DFT results

formula & space group & case & theory & remark & result \\
\hline
Sr2Ga3 & Cmcm & - & DFT-PBEsol & - & θ$_D$^el 265.3 K \\
cubic ZrMgF$_6$ & - & Nb$_\text{Zr}$ center, 1/4 substitution & mBEEF & - & calculated width of the largest electronic gap close to E$_F$ 5.648 eV; calculated HOMO-LUMO gap 0.000 eV \\
NiCu$_3$Co$_4$P$_4$ & I$\bar{4}$2m & - & DFT-r2SCAN & - & average volume per atom 11.1 Å3/atom \\
MoMgF$_6$ & C2/m & - & vdW-DF-C09 & - & minimum optical phonon frequency ω$_{min}$ at the Γ point (imaginary modes negative) 79.00 cm^-1 \\
InTlSe & C2/m & - & PET-OMat-S (machine-learned potential) & - & B$_0$ 21 GPa \\
Bi$_2$Au$_2$NaK$_3$ & Pm & - & RS-DDH & - & calculated width of the largest electronic gap close to E$_F$ 1.117 eV; calculated HOMO-LUMO gap 1.117 eV \\
Hf3Cu4Si2 & P-62m & (10-10) surface, 5.4 Å film & DFT-PBEsol & - & surface energy γ 2.55 J/m^2 \\
UCs$_2$Br$_6$ & Fm$\bar{3}$m & V$_\text{Cs}^{0}$ center, 36-atom host supercell & PBEsol+U & - & total spin moment m$_s$ of the cell 7 μB \\
ZnHgCdMgS$_4$ & I$\bar{4}$ & - & DFT-r2SCAN & - & B$_0$ 64 GPa \\
CoCaSi & P4/nmm & Au$_\text{Co}$ center, 1/8 substitution & DFT-r2SCAN & - & lattice parameter a 3.892 Å; c-axis lattice parameter 7.546 Å; average distance from the dopant site to its 4 nearest neighbors 2.481 Å; lattice volume change on a per-atom basis -0.498 % \\
Fe$_4$Mn & R$\bar{3}$m & (0001) surface plane, slab thickness = 4.0 Å & DFT-r2SCAN & - & work function Φ 3.71 eV \\
Cd$_4$MgS$_3$Se$_2$ & R3m & (11$\bar{2}$0) surface plane, slab thickness = 6.3 Å & DFT-PBEsol & - & ionization energy 5.79 eV \\
La$_2$Sr & P$\bar{3}$m1 & (10$\bar{1}$0) surface plane, slab thickness = 13.1 Å & DFT-PBEsol & - & work function Φ 2.88 eV \\
Ag$_2$ClBr & I$\bar{4}$2d & (110) surface plane, slab thickness = 10.6 Å & DFT-r2SCAN & - & electron affinity (EA) 4.62 eV \\
Bi$_3$Ba & Pm$\bar{3}$m & - & r2SCAN+rVV10 & doubtful & mean Fermi velocity ⟨v$_F$⟩ 7.162 10⁵ m/s \\
Pt$_4$TiS$_{10}$ & P$\bar{3}$m1 & V$_\text{Pt}^{0}$ center (site 1 of 2), 45 atoms per supercell, pure elements as reference & vdW-DF-cx & doubtful: it includes the strain energy of another functional's geometry & formation energy 4.46 eV \\
Al$_2$Ti$_8$CN$_5$ & P$\bar{3}$m1 & O$_\text{N}$ center (site 3 of 3), 20% O doping & DFT-r2SCAN & - & lattice parameter a 2.995 Å; c-axis lattice parameter 23.50 Å; average distance from the dopant site to its 6 nearest neighbors 2.201 Å; lattice volume change on a per-atom basis 0.538 % \\
MnK$_2$H$_6$ & Fm$\bar{3}$m & (110) surface plane, slab thickness = 5.7 Å & r2SCAN+rVV10 & - & calculated band-gap energy 3.60 eV \\
Zn$_4$CoHf$_5$ & P4/mmm & (110) surface plane, slab thickness = 9.1 Å & DFT-r2SCAN & - & ⟨d$_{NN}$⟩ 2.747 Å; extent of the slab's atomic coordinates along the surface normal 7.092 Å; minimum interatomic distance 2.488 Å \\
Sc$_5$PS$_4$ & Immm & S$_\text{i}^{0}$ center, 30-atom host supercell & DFT-r2SCAN & - & greatest distance moved by any host atom 0.515 Å \\
CrMo$_2$W$_2$C$_5$ & Amm2 & - & DFT-HSE06 & - & average DOS within approximately ±0.4 eV of the Fermi level 0.150 states/eV per atom \\
Ti$_2$HfN$_3$ & P4/nmm & V$_\text{N}^{0}$ center (next to 1 Hf and 5 Ti), 48-atom host supercell & HSE12 & - & average DOS within approximately ±0.4 eV of the Fermi level 0.300 states/eV per atom \\
Cu$_2$PtMn & I4/mmm & (100) surface plane, slab thickness = 5.5 Å & DFT-PBEsol & - & total magnetic moment per atom 1.11 μB per atom \\
CuCa$_2$O$_3$ & Immm & Cl$_\text{O}$ center (next to 2 Cu), 1/15 substitution & r2SCAN-L & - & average DOS within approximately ±0.4 eV of the Fermi level 0.162 states/eV per atom \\